Mo self-adatom on Mo(110) with 25 at.% Sb in the outermost layer by RPBE (remark: not checked against measurements; the added element's arrangement is assumed) => activation energy for adatom exchange with a surface atom 0.304 eV
thermal ALD of Al3Sc on Al/Sc-terminated Al3Sc(111) from ScI3, then Al(CH3)2Cl, then H2, doses: 10 Pa for 2 s then 100 Pa for 10 s then 100 Pa for 10 s, with 5 s purges by a mean-field microkinetic model on RPBE//rev-vdW-DF2 (worse than guessing on published processes) (remark: this model missed its lab check; saturation is unsure, as dense layers rebuild the surface; the cycles deposit an excess of the co-reactant's metal, off the film's composition, with solid C favoured; the amount may depend on the film's assumed reach) => net number of Al atoms deposited per unit area per cycle at 400 °C 85 atoms/nm², net number of Sc atoms deposited per unit area per cycle at 400 °C 3.9 atoms/nm²
amorphous SiO2 with 4.1 OH per nm², MoO2Cl2 adsorbed on a full inhibitor layer of bis(dimethylamino)dimethylsilane (bound by SiMe2(NMe2)2 + H* → SiC4H12N* + C2H7N; 2.1 per nm²), less one molecule per cell,, 1.45 nm² cell, gas at 10 Pa by transition-state theory on rev-vdW-DF2//r²SCAN+rVV10 (remark: not checked against measurements; a better pose may have been missed; one patch of a glass that a learned potential made; the reference layer relaxed to a lower form; the slab has a lower form; with estimated vibrations) => log10(θ) at adsorption-desorption equilibrium for the intact molecule, 400 °C, reactions ignored -9.6
amorphous SiBCN with 8% H (modelled as Si28B24N54C8H10), reaction B-N + NH3 → B-NH2 + H-N of one molecule with one B-N bond, at one 1.46 Å bond picked for a low transition state, with the attacked B bonded to 1 N and 2 C, and the leaving N to 1 B and 2 Si at angles of 98° and 130° to the bond by transition-state theory on r²SCAN+rVV10 (remark: not checked against measurements; the glass is a bond-switching model; this glass's gap and easiest reactions may be those of defects; the attacked bond doesn't fully break; no tunnelling or back reaction) => lg k at 400 °C (rate constant k in s⁻¹, reactant molecule already beside the bond) 4.9, log10 of the reaction rate per bond in s⁻¹ at 400 °C, in equilibrium with the gas at 1 bar 4.7, lg k at 900 °C (rate constant k in s⁻¹, reactant molecule already beside the bond) 8.5, log10 of the reaction rate per bond in s⁻¹ at 900 °C, in equilibrium with the gas at 1 bar 4.9